aqueous Si(OH)2-O in the ring Si(OH)2O(SiH2O)4 (prior to attack on the bond marked by the dash) was studied in ωB97M-V/SMD//B3LYP-D4, where its Si-O Wiberg bond order (bond to the leaving group) equals 0.71, its IAO partial charge of the central Si equals 1.96 e, its IAO-derived partial atomic charge on the O being displaced equals -1.02 e, its E(HOMO) equals -10.848 eV and its LUMO level (possibly a diffuse orbital) equals 0.760 eV.

Within ωB97M-V/SMD//B3LYP-D4, the second transition state in the aqueous cleavage of the Si-O bond of Si(OSiH3)3-OH (a cluster model of SiO2) by H3PO4 (3 further explicit waters, etchant at 1 mol/L, associative path; at this point: H transfer) is found to have a Si-O Wiberg bond order (bond to the leaving group) of 0.49, an IAO partial charge of the central Si of 1.87 e and an IAO-derived partial atomic charge on the O being displaced of -0.79 e.

the second transition state in the aqueous cleavage of the Si-O bond of SiH3-OSiH3 (a cluster model of hydrogen silsesquioxane) by HF (3 further explicit waters, etchant at 1 mol/L, associative path; at this point: 2 H transfers) was studied in ωB97M-V/SMD//B3LYP-D4, where its Si-O Wiberg bond order (bond to the leaving group) equals 0.46, its IAO partial charge of the central Si equals 1.03 e and its IAO-derived partial atomic charge on the O being displaced equals -1.01 e.

Within ωB97M-V/SMD//B3LYP-D4, the first transition state in the aqueous cleavage of the Si-O bond of Si(OH)F2-OSiH3 (a cluster model of SiO2) by HO2⁻ (keeping its O-O bond) (3 further explicit waters, etchant at 1 mol/L, associative path; at this point: Si-O forms) is found to have a Si-O Wiberg bond order (bond to the leaving group) of 0.75, an IAO partial charge of the central Si of 2.02 e, an IAO-derived partial atomic charge on the O being displaced of -1.01 e and a Si-O Wiberg bond order (forming bond) of 0.13.

the third transition state in the aqueous cleavage of the Si-O bond of Si(OH)3-OGe(OH)3 (a cluster model of SiGe's oxide) by acid hydrolysis with H3O⁺ (3 further explicit waters, etchant at 1 mol/L, associative path; at this point: Si-O breaks) was studied in ωB97M-V/SMD//B3LYP-D4, where its Si-O Wiberg bond order (bond to the leaving group) equals 0.21, its IAO partial charge of the central Si equals 1.92 e and its IAO-derived partial atomic charge on the O being displaced equals -0.81 e.

Within ωB97M-V/SMD//B3LYP-D4, the first intermediate in the aqueous cleavage of the Si-O bond of Si(OH)F2-OSiH3 (a cluster model of SiO2) by water (helped by acetic acid) (3 further explicit waters, etchant at 1 mol/L, associative path; at this point: adduct) is found to have a Si-O Wiberg bond order (bond to the leaving group) of 0.70, an IAO partial charge of the central Si of 1.98 e and an IAO-derived partial atomic charge on the O being displaced of -1.03 e.

the second transition state in the aqueous cleavage of the Si-O bond of Si(CH3)3-OSi(OH)3 (a cluster model of a silylated oxide or low-k film) by HF2⁻ (3 further explicit waters, etchant at 1 mol/L, associative path; at this point: Si-O breaks and H transfer) was studied in ωB97M-V/SMD//B3LYP-D4, where its Si-O Wiberg bond order (bond to the leaving group) equals 0.29, its IAO partial charge of the central Si equals 1.56 e and its IAO-derived partial atomic charge on the O being displaced equals -0.96 e.

the second transition state in the aqueous cleavage of the Si-O bond of Si(OH)3-OTi(OH)3 (a cluster model of a silicate of Ti) by HF2⁻ (3 further explicit waters, etchant at 1 mol/L, associative path; at this point: Si-O breaks) was studied in ωB97M-V/SMD//B3LYP-D4, where its Si-O Wiberg bond order (bond to the leaving group) equals 0.27, its IAO partial charge of the central Si equals 1.92 e and its IAO-derived partial atomic charge on the O being displaced equals -0.73 e.

Within ωB97M-V/SMD//B3LYP-D4, the first intermediate in the aqueous cleavage of the Si-O bond of Si(OH)F2-OSiH3 (a cluster model of SiO2) by HO2⁻ (keeping its O-O bond) (3 further explicit waters, etchant at 1 mol/L, associative path; at this point: adduct) is found to have a Si-O Wiberg bond order (bond to the leaving group) of 0.64, an IAO partial charge of the central Si of 1.94 e and an IAO-derived partial atomic charge on the O being displaced of -1.01 e.

Within ωB97M-V/SMD//B3LYP-D4, the first intermediate in the aqueous cleavage of the Si-O bond of SiF3-OSiH3 (a cluster model of SiO2) by HF with HCl (3 further explicit waters, etchant at 1 mol/L, its parts already together, associative path; at this point: adduct) is found to have a Si-O Wiberg bond order (bond to the leaving group) of 0.65, an IAO partial charge of the central Si of 2.06 e and an IAO-derived partial atomic charge on the O being displaced of -0.99 e.

the first intermediate in the aqueous cleavage of the Si-O bond of SiF3-OB(OH)3⁻ (a cluster model of borosilicate glass) by water (helped by H3PO4) (3 further explicit waters, etchant at 1 mol/L, associative path; at this point: adduct) was studied in ωB97M-V/SMD//B3LYP-D4, where its Si-O Wiberg bond order (bond to the leaving group) equals 0.74, its IAO partial charge of the central Si equals 2.02 e and its IAO-derived partial atomic charge on the O being displaced equals -0.91 e.

the third intermediate in the aqueous cleavage of the Si-O bond of Si-OH at a corner of the cage Si4O6, whose other corners bear H (a cluster model of SiO2) by HF (3 further explicit waters, etchant at 1 mol/L, associative path; at this point: adduct) was studied in ωB97M-V/SMD//B3LYP-D4, where its Si-O Wiberg bond order (bond to the leaving group) equals 0.40, its IAO partial charge of the central Si equals 1.86 e, its IAO-derived partial atomic charge on the O being displaced equals -0.69 e and its Wiberg bond order (WBO) of the new silicon–fluorine bond equals 0.53.

Within ωB97M-V/SMD//B3LYP-D4, the third transition state in the aqueous cleavage of the Si-O bond of Si(OSiH3)2F-OSiH3 (a cluster model of SiO2) by water (helped by H2SO4) (3 further explicit waters, etchant at 1 mol/L, its parts already together, associative path; at this point: Si-O breaks) is found to have a Si-O Wiberg bond order (bond to the leaving group) of 0.18, an IAO partial charge of the central Si of 1.96 e and an IAO-derived partial atomic charge on the O being displaced of -0.87 e.

Within ωB97M-V/SMD//B3LYP-D4, the intermediate in the aqueous cleavage of the Si-O bond of C8H24O4Si4 (SMILES C[Si]1(C)O[Si](C)(C)O[Si:1](C)(C)[O:2][Si](C)(C)O1, between its mapped atoms) by OH⁻ (3 further explicit waters, etchant at 1 mol/L, associative path; at this point: adduct) is found to have a Si-O Wiberg bond order (bond to the leaving group) of 0.45, an IAO partial charge of the central Si of 1.63 e and an IAO-derived partial atomic charge on the O being displaced of -1.00 e.

the fourth intermediate in the aqueous cleavage of the Si-O bond of SiF3-OB(OH)3⁻ (a cluster model of borosilicate glass) by HF with H3O⁺ (3 further explicit waters, etchant at 1 mol/L, its parts already together, associative path; at this point: adduct) was studied in ωB97M-V/SMD//B3LYP-D4, where its Si-O Wiberg bond order (bond to the leaving group) equals 0.34, its IAO partial charge of the central Si equals 1.99 e and its IAO-derived partial atomic charge on the O being displaced equals -0.70 e.

the second intermediate in the aqueous cleavage of the Si-O bond of Si(OSiH3)2(OH)-OSiH3 (a cluster model of SiO2) by H3PO4 with H3O⁺ (3 further explicit waters, etchant at 1 mol/L, its parts already together, associative path; at this point: adduct) was studied in ωB97M-V/SMD//B3LYP-D4, where its Si-O Wiberg bond order (bond to the leaving group) equals 0.71, its IAO partial charge of the central Si equals 1.88 e and its IAO-derived partial atomic charge on the O being displaced equals -1.01 e.

Within ωB97M-V/SMD//B3LYP-D4, the first intermediate in the aqueous cleavage of the Si-O bond of Si(OSiH3)F2-OSiH3 (a cluster model of SiO2) by NH2OH (by its O) (3 further explicit waters, etchant at 1 mol/L, associative path; at this point: adduct) is found to have a Si-O Wiberg bond order (bond to the leaving group) of 0.69, an IAO partial charge of the central Si of 1.96 e and an IAO-derived partial atomic charge on the O being displaced of -1.02 e.

the first intermediate in the aqueous cleavage of the Si-O bond of Si(OSiH3)2(OH)-OSiH3 (a cluster model of SiO2) by water (helped by NH4⁺) (3 further explicit waters, etchant at 1 mol/L, associative path; at this point: adduct) was studied in ωB97M-V/SMD//B3LYP-D4, where its Si-O Wiberg bond order (bond to the leaving group) equals 0.48, its IAO partial charge of the central Si equals 1.85 e and its IAO-derived partial atomic charge on the O being displaced equals -0.97 e.

Within ωB97M-V/SMD//B3LYP-D4, the third transition state in the aqueous cleavage of the Si-O bond of Si(OH)3-OSi(OH)3 (a cluster model of SiO2) by HF2⁻ with NH4⁺ (3 further explicit waters, etchant at 1 mol/L, its parts already together, associative path; at this point: Si-O breaks) is found to have a Si-O Wiberg bond order (bond to the leaving group) of 0.22, an IAO partial charge of the central Si of 1.95 e and an IAO-derived partial atomic charge on the O being displaced of -0.88 e.

the first intermediate in the aqueous cleavage of the Si-O bond of SiF3-OSi(OH)3 (a cluster model of SiO2) by H3PO4 with H3O⁺ (3 further explicit waters, etchant at 1 mol/L, its parts already together, associative path; at this point: adduct) was studied in ωB97M-V/SMD//B3LYP-D4, where its Si-O Wiberg bond order (bond to the leaving group) equals 0.69, its IAO partial charge of the central Si equals 2.04 e and its IAO-derived partial atomic charge on the O being displaced equals -1.02 e.

Within ωB97M-V/SMD//B3LYP-D4, the first saddle point on the reaction path for Si–O bond rupture by HF in water-solvated Si(OH)3-OSiH3 (cluster model for SiO2) (2 further explicit waters, etchant at 1 mol/L, associative path; at this point: Si-F forms and 2 H transfers) is found to have a Si-O Wiberg bond order (bond to the leaving group) of 0.64, an IAO partial charge of the central Si of 1.91 e, an IAO-derived partial atomic charge on the O being displaced of -1.04 e and a Si-F Wiberg bond order (forming bond) of 0.24.

Within ωB97M-V/SMD//B3LYP-D4, the transition state in the aqueous cleavage of the Si-O bond of Si(CH3)3-OSi(OH)3 (a cluster model of a silylated oxide or low-k film) by HF with HCl (3 further explicit waters, etchant at 1 mol/L, its parts already together, direct path with no adduct; at this point: Si-F forms, Si-O breaks and 2 H transfers) is found to have a Si-O Wiberg bond order (bond to the leaving group) of 0.38, an IAO partial charge of the central Si of 1.52 e, an IAO-derived partial atomic charge on the O being displaced of -0.86 e and a Si-F Wiberg bond order (forming bond) of 0.23.

Within ωB97M-V/SMD//B3LYP-D4, the first transition state in the aqueous cleavage of the Si-O bond of Si(OH)2-O in the ring Si(OH)2O(SiH2O)3 (a cluster model of SiO2) by acid hydrolysis with H3O⁺ (3 further explicit waters, etchant at 1 mol/L, associative path; at this point: Si-O forms) is found to have a Si-O Wiberg bond order (bond to the leaving group) of 0.65, an IAO partial charge of the central Si of 1.91 e, an IAO-derived partial atomic charge on the O being displaced of -1.02 e and a Si-O Wiberg bond order (forming bond) of 0.21.

the first transition state in the aqueous cleavage of the Si-O bond of Si(CH=CH2)(OH)2-OSiH3 (a cluster model of a low-k film or a silane's monolayer) by acid hydrolysis with H3O⁺ (3 further explicit waters, etchant at 1 mol/L, associative path; at this point: Si-O forms and 2 H transfers) was studied in ωB97M-V/SMD//B3LYP-D4, where its Si-O Wiberg bond order (bond to the leaving group) equals 0.46, its IAO partial charge of the central Si equals 1.76 e, its IAO-derived partial atomic charge on the O being displaced equals -0.89 e and its Si-O Wiberg bond order (forming bond) equals 0.37.

the first transition state in the aqueous cleavage of the Si-O bond of Si(OH)2-O in the ring Si(OH)2O(Si(OH)2O)2 (a cluster model of strained SiO2) by HF (3 further explicit waters, etchant at 1 mol/L, associative path; at this point: Si-F forms and H transfer) was studied in ωB97M-V/SMD//B3LYP-D4, where its Si-O Wiberg bond order (bond to the leaving group) equals 0.68, its IAO partial charge of the central Si equals 1.91 e, its IAO-derived partial atomic charge on the O being displaced equals -1.02 e and its Si-F Wiberg bond order (forming bond) equals 0.24.

Within ωB97M-V/SMD//B3LYP-D4, the fourth transition state in the aqueous cleavage of the Si-O bond of Si(OH)2F-OSi(OH)3 (a cluster model of SiO2) by water (helped by H2SO4) (3 further explicit waters, etchant at 1 mol/L, its parts already together, associative path; at this point: Si-O breaks) is found to have a Si-O Wiberg bond order (bond to the leaving group) of 0.22, an IAO partial charge of the central Si of 1.97 e and an IAO-derived partial atomic charge on the O being displaced of -0.87 e.

Within ωB97M-V/SMD//B3LYP-D4, the second transition state in the aqueous cleavage of the Si-O bond of SiF-O at a corner of the cube Si8O12, whose other corners bear H (a cluster model of SiO2) by water (3 further explicit waters, in pure water, associative path; at this point: H transfer) is found to have a Si-O Wiberg bond order (bond to the leaving group) of 0.70, an IAO partial charge of the central Si of 1.90 e and an IAO-derived partial atomic charge on the O being displaced of -1.01 e.

the second intermediate in the aqueous cleavage of the Si-O bond of Si(OH)2F-OH by H3PO4 (3 further explicit waters, etchant at 1 mol/L, associative path; at this point: adduct) was studied in ωB97M-V/SMD//B3LYP-D4, where its Si-O Wiberg bond order (bond to the leaving group) equals 0.39, its IAO partial charge of the central Si equals 1.94 e and its IAO-derived partial atomic charge on the O being displaced equals -0.72 e.

the fourth transition state in the aqueous cleavage of the Si-O bond of Si(OSiH3)F2-OSiH3 (a cluster model of SiO2) by H2F3⁻ (3 further explicit waters, etchant at 1 mol/L, associative path; at this point: Si-O breaks) was studied in ωB97M-V/SMD//B3LYP-D4, where its Si-O Wiberg bond order (bond to the leaving group) equals 0.07, its IAO partial charge of the central Si equals 2.01 e and its IAO-derived partial atomic charge on the O being displaced equals -0.87 e.

Within ωB97M-V/SMD//B3LYP-D4, the intermediate in the aqueous cleavage of the Si-O bond of Si(OH)3-OSi(OH)3 (a cluster model of SiO2) by water (no further explicit waters, etchant at 1 mol/L, associative path; at this point: adduct) is found to have a Si-O Wiberg bond order (bond to the leaving group) of 0.56, an IAO partial charge of the central Si of 1.90 e and an IAO-derived partial atomic charge on the O being displaced of -1.04 e.

Within ωB97M-V/SMD//B3LYP-D4, the third transition state for cleavage of the Si–O bond in the SiO2 cluster model Si(OH)3-OSiH3 by HF2⁻ in aqueous solution (2 further explicit waters, etchant at 1 mol/L, associative path; at this point: Si-O breaks) is found to have a Si-O Wiberg bond order (bond to the leaving group) of 0.24, an IAO partial charge of the central Si of 1.93 e and an IAO-derived partial atomic charge on the O being displaced of -0.88 e.

the fourth transition state in the aqueous cleavage of the Si-O bond of SiF3-OSi(NH2)3 (a cluster model of silicon oxynitride) by HF with H3O⁺ (3 further explicit waters, etchant at 1 mol/L, its parts already together, associative path; at this point: Si-O breaks and H transfer) was studied in ωB97M-V/SMD//B3LYP-D4, where its Si-O Wiberg bond order (bond to the leaving group) equals 0.27, its IAO partial charge of the central Si equals 1.99 e and its IAO-derived partial atomic charge on the O being displaced equals -0.88 e.